Computed values

According to PET-OMAD-S (machine-learned potential), BaSn₆ in No. 63 has a bulk elastic modulus of 37 GPa. At the DFT-PBEsol level, Al₄BaO₈Sr in No. 162 shows a bulk elastic modulus of 104 GPa.